DFT results

Task: estimate the PBEsol ΔSCF on r2SCAN+rVV10 geometries result for a surface Hf atom (bonded to 4 O and H; 0.9 Å below the adsorbate-free surface's top heavy atom) beside intact adsorbed B2H6 on bare monoclinic HfO2(001) (coverage 0.95 per nm²) (remark: its lab check passed, but had no case like this; the surface is metastable, as it has a lower form; at best metastable, as a reacted form is lower; a bond of the surface opens; less sure for a transition metal in a compound).
Answer: hafnium 4f7/2 core-electron binding energy shift (ΔCEBE) from the same level in the substrate 0.34 eV